Formula; Symmetry; Functional; V/N [Å³ per atom]
Pd2RhTe2Se; Pnma, orthorhombic; PBEsol; 20
CoCuZnGa; F-43m, cubic; r²SCAN; 12